FeCo<sub>4</sub>Ni<sub>8</sub> in #12 by r2SCAN -> average volume per atom 10.7 Å3/atom
La<sub>4</sub>RhAu<sub>2</sub>In in #166, at 3 GPa by PBEsol -> average volume per atom 24.7 Å3/atom